Calculated properties

crystal, system, theory, remark, oxygen-17 quadrupolar coupling C_Q [MHz]
amorphous InGaZnO4, "O atom (bonded to 2 In and 1 Ga; to 1 In and 2 Ga without the defect; 3.38 Å from the defect) at interstitial H (charge -1; as a hydroxyl; nearest metals Ga at 2.3 Å, In at 2.4 Å, Ga at 2.4 Å, Ga at 2.6 Å and In at 3.0 Å)", HSE06 on r²SCAN geometries, "such values missed their lab check; a learned potential made the glass; metals trap two of the electrons, and in HSE06 such forms are almost never as stable as charge +1; includes a lasting rearrangement of the glass; the sign means little, as η is near 1", 5.44